Simulation summary

G0W0@ωB97X-D3(BJ)//ωB97X-D3(BJ) predicts that gaseous NbOF2 (name: difluorooxoniobium) (remark: not checked against measurements) has a binding energy of occupied level 7, counted from the highest, with levels of like energy grouped of 16.5 eV, a binding energy of occupied level 8, counted from the highest, with levels of like energy grouped of 28.0 eV and a binding energy of occupied level 9, counted from the highest, with levels of like energy grouped of 36.0 eV.
G0W0@ωB97X-D3(BJ)//ωB97X-D3(BJ) gives gaseous BH2(OEt) (name: ethoxyborane) a binding energy of occupied level 7, counted from the highest, with levels of like energy grouped of 15.5 eV, a binding energy of occupied level 8, counted from the highest, with levels of like energy grouped of 16.8 eV and a binding energy of occupied level 9, counted from the highest, with levels of like energy grouped of 18.4 eV.
G0W0@ωB97X-D3(BJ)//ωB97X-D3(BJ) predicts that gaseous Sb(vinyl)2 (name: divinylantimony) (remark: not checked against measurements) has a binding energy of occupied level 7, counted from the highest, with levels of like energy grouped of 10.9 eV, a binding energy of occupied level 8, counted from the highest, with levels of like energy grouped of 11.1 eV, a binding energy of occupied level 9, counted from the highest, with levels of like energy grouped of 13.9 eV, a binding energy of occupied level 10, counted from the highest, with levels of like energy grouped of 13.9 eV, a binding energy of occupied level 11, counted from the highest, with levels of like energy grouped of 15.3 eV and a binding energy of occupied level 12, counted from the highest, with levels of like energy grouped of 15.8 eV.
G0W0@ωB97X-D3(BJ)//ωB97X-D3(BJ) predicts that gaseous WO2I2 (name: diiododioxotungsten) (remark: not checked against measurements) has a binding energy of occupied level 7, counted from the highest, with levels of like energy grouped of 12.9 eV, a binding energy of occupied level 8, counted from the highest, with levels of like energy grouped of 13.4 eV, a binding energy of occupied level 9, counted from the highest, with levels of like energy grouped of 13.6 eV, a binding energy of occupied level 10, counted from the highest, with levels of like energy grouped of 14.1 eV, a binding energy of occupied level 11, counted from the highest, with levels of like energy grouped of 14.4 eV and a binding energy of occupied level 12, counted from the highest, with levels of like energy grouped of 14.8 eV.
G0W0@ωB97X-D3(BJ)//ωB97X-D3(BJ) gives gaseous Mo(OEt) (name: ethoxomolybdenum) (remark: not checked against measurements) a binding energy of occupied level 7, counted from the highest, with levels of like energy grouped of 10.6 eV, a binding energy of occupied level 8, counted from the highest, with levels of like energy grouped of 13.1 eV, a binding energy of occupied level 9, counted from the highest, with levels of like energy grouped of 13.3 eV, a binding energy of occupied level 10, counted from the highest, with levels of like energy grouped of 14.0 eV, a binding energy of occupied level 11, counted from the highest, with levels of like energy grouped of 15.2 eV and a binding energy of occupied level 12, counted from the highest, with levels of like energy grouped of 15.8 eV.
G0W0@ωB97X-D3(BJ)//ωB97X-D3(BJ) predicts that gaseous Sc(NH2)(OEt)2 (name: amidodiethoxoscandium) (remark: not checked against measurements) has a binding energy of occupied level 7, counted from the highest, with levels of like energy grouped of 14.1 eV, a binding energy of occupied level 8, counted from the highest, with levels of like energy grouped of 15.2 eV, a binding energy of occupied level 9, counted from the highest, with levels of like energy grouped of 15.3 eV, a binding energy of occupied level 10, counted from the highest, with levels of like energy grouped of 15.6 eV, a binding energy of occupied level 11, counted from the highest, with levels of like energy grouped of 15.8 eV and a binding energy of occupied level 12, counted from the highest, with levels of like energy grouped of 19.9 eV.
G0W0@ωB97X-D3(BJ)//ωB97X-D3(BJ) gives gaseous ZrCp(OH)3 (name: (cyclopentadienyl)trihydroxozirconium) (remark: not checked against measurements) a binding energy of occupied level 7, counted from the highest, with levels of like energy grouped of 13.5 eV, a binding energy of occupied level 8, counted from the highest, with levels of like energy grouped of 14.0 eV, a binding energy of occupied level 9, counted from the highest, with levels of like energy grouped of 16.0 eV, a binding energy of occupied level 10, counted from the highest, with levels of like energy grouped of 17.8 eV, a binding energy of occupied level 11, counted from the highest, with levels of like energy grouped of 18.3 eV and a binding energy of occupied level 12, counted from the highest, with levels of like energy grouped of 22.8 eV.
G0W0@ωB97X-D3(BJ)//ωB97X-D3(BJ) gives gaseous MoI3 (name: molybdenum triiodide) (remark: not checked against measurements) a binding energy of occupied level 7, counted from the highest, with levels of like energy grouped of 11.3 eV, a binding energy of occupied level 8, counted from the highest, with levels of like energy grouped of 11.3 eV, a binding energy of occupied level 9, counted from the highest, with levels of like energy grouped of 11.8 eV, a binding energy of occupied level 10, counted from the highest, with levels of like energy grouped of 11.9 eV, a binding energy of occupied level 11, counted from the highest, with levels of like energy grouped of 12.2 eV and a binding energy of occupied level 12, counted from the highest, with levels of like energy grouped of 21.1 eV.
G0W0@ωB97X-D3(BJ)//ωB97X-D3(BJ) predicts that gaseous BMe3(NHMe2) (name: (dimethylamine)trimethylboron) has a binding energy of occupied level 7, counted from the highest, with levels of like energy grouped of 14.4 eV, a binding energy of occupied level 8, counted from the highest, with levels of like energy grouped of 14.7 eV, a binding energy of occupied level 9, counted from the highest, with levels of like energy grouped of 15.0 eV, a binding energy of occupied level 10, counted from the highest, with levels of like energy grouped of 16.2 eV, a binding energy of occupied level 11, counted from the highest, with levels of like energy grouped of 17.2 eV and a binding energy of occupied level 12, counted from the highest, with levels of like energy grouped of 18.1 eV.
G0W0@ωB97X-D3(BJ)//ωB97X-D3(BJ) predicts that gaseous SnCl2(NEt2) (name: dichloro(diethylamido)tin) (remark: not checked against measurements) has a binding energy of occupied level 7, counted from the highest, with levels of like energy grouped of 11.8 eV, a binding energy of occupied level 8, counted from the highest, with levels of like energy grouped of 12.0 eV, a binding energy of occupied level 9, counted from the highest, with levels of like energy grouped of 12.3 eV, a binding energy of occupied level 10, counted from the highest, with levels of like energy grouped of 13.2 eV, a binding energy of occupied level 11, counted from the highest, with levels of like energy grouped of 13.6 eV and a binding energy of occupied level 12, counted from the highest, with levels of like energy grouped of 13.9 eV.
G0W0@ωB97X-D3(BJ)//ωB97X-D3(BJ) predicts that gaseous W(CO)4(OH2) (name: aquatetracarbonyltungsten) (remark: not checked against measurements) has a binding energy of occupied level 7, counted from the highest, with levels of like energy grouped of 14.5 eV, a binding energy of occupied level 8, counted from the highest, with levels of like energy grouped of 15.3 eV, a binding energy of occupied level 9, counted from the highest, with levels of like energy grouped of 15.6 eV, a binding energy of occupied level 10, counted from the highest, with levels of like energy grouped of 17.6 eV, a binding energy of occupied level 11, counted from the highest, with levels of like energy grouped of 18.2 eV and a binding energy of occupied level 12, counted from the highest, with levels of like energy grouped of 18.2 eV.
G0W0@ωB97X-D3(BJ)//ωB97X-D3(BJ) predicts that gaseous BCl(OiPr) (name: chloro(isopropoxo)boron) (remark: not checked against measurements) has a binding energy of occupied level 7, counted from the highest, with levels of like energy grouped of 13.6 eV, a binding energy of occupied level 8, counted from the highest, with levels of like energy grouped of 14.1 eV, a binding energy of occupied level 9, counted from the highest, with levels of like energy grouped of 14.4 eV, a binding energy of occupied level 10, counted from the highest, with levels of like energy grouped of 14.6 eV, a binding energy of occupied level 11, counted from the highest, with levels of like energy grouped of 15.1 eV and a binding energy of occupied level 12, counted from the highest, with levels of like energy grouped of 15.5 eV.